{"formula": "AlCuBi2S5", "sg": "#11", "xc": "r2SCAN+rVV10", "calculated density [g/cm³]": 5.39, "energy above the lowest-energy combination of other phases [meV atom⁻¹]": 103, "cohesive energy per atom [eV per atom]": 3.73}
{"formula": "BiCdNa2KO", "sg": "#63", "xc": "r2SCAN+rVV10", "atomic volume [A^3/atom]": 24.7}